Simulation summary

We ran r2SCAN+rVV10 on PdTeS (space group Cc) and found that its net magnetization is 0.00 μB/atom. We ran PBEsol, from the optical spectrum on AgMgLi (space group I4mm) (wavelength: 350, thickness: 10) and found that its ωp,intra is 7.62 eV. When CuLa₂CsSe₄ (space group Cmcm) is calculated with r²SCAN, the ρ is 5.38 g/cm3, the decomposition energy ΔEd (compound minus competing phases) is -20 meV per atom and the cohesive energy is 4.66 eV atom⁻¹. We ran r2SCAN+rVV10 on InZnLi₂ (space group F4̄3m) and found that its median-to-maximum ratio of the plasma frequencies along the three principal axes is 1. We ran HSE on Pb₂Cs₂O₃ (space group R3̄m) and found that its net magnetization is 0.00 μB/atom. Measurements on Cs2Te (Pnma) find a density of 4.3 g/cm³ (pycnometric). We ran r²SCAN on cesium telluride (Cs₂Te) (space group Pnma) and found that its ρ is 4.09 g/cm3, its decomposition energy ΔEd (compound minus competing phases) is -166 meV per atom and its cohesive energy is 2.45 eV atom⁻¹. When Bi₄Ba₃KO₁₂ (space group R3̄m) is calculated with r²SCAN, the net magnetization is 0.00 μB/atom. We ran r²SCAN on PaNpCo2 (space group P2221) and found that its maximum magnetic moment on an individual atom is 2.60 Bohr magnetons, its magnetization is 0.00 T and its absolute spin polarisation at the Fermi level is 0.0 %. We ran r2SCAN+rVV10 on BeCsBr₃ (space group P6₃/mmc) and found that its V/N is 32.5 Å^3/atom. When Ir₂Y₂LiI₂ (space group R3̄m) is calculated with r2SCAN+rVV10, the ρ is 7.33 g/cm3, the cohesive energy is 5.14 eV atom⁻¹ and the total DOS at the Fermi energy is 0.435 per eV per atom. We ran r²SCAN on Al₃ScB₈ (space group P6/mmm) and found that its width of the photon-energy interval showing hyperbolic behaviour is 0.00 eV, its C*ab is 17, its color coordinate L* is 74, its CIELAB a* is 7, its b* value is 16 and its minimum plasma frequency over polarization directions is 5.77 eV. We ran phonons alone in r2SCAN, at 300 K on ZnZr₂ (space group I4/mmm) and found that its electron mean free path at 300 K is 2.5 nm. We ran r²SCAN on Ti5Si3N (space group P63/mcm) and found that its V/N is 13.6 Å^3/atom. When BiBr₂F (space group Cmc2₁) is calculated with optB86b-vdW, the formation energy per atom is -1.27 eV atom⁻¹. When Cs₄N₉Br (space group P4₂/mmc) is calculated with r²SCAN, the formation energy per atom is -0.45 eV atom⁻¹. We ran GGA-PBEsol on LaReH9 (space group P-6m2) and found that its ρ is 6.37 g/cm3 and its total DOS at the Fermi energy is 0.35 per eV per atom.